DFT results

Calculations on the etch step F2(g) → F (on a further Ge) + F (on the site's own Ge), with the surface's Ge-Ge and Ge-Ge (the named bond) parted, and Ge-H formed (the first reaction of F2 near the Ge-Ge back bond of (*Ge)3GeH) on (111)-oriented germanium in which every top surface atom carries one H atom (lateral cell size: 1.25 nm²) with r2SCAN+rVV10 yield a ΔZPE of reaction, from isolated reactants to product of 0.02 eV.